Calculated properties

Task: estimate the vdW-DF2 result for a Ta atom occupying a Sc lattice site (next to 7 Ga) in Ga₃PdSc₄ (Pmm2) (1 in 16) (remark: doubtful: it includes the strain energy of another functional's geometry).
Answer: substitution energy E_sub 1.4 eV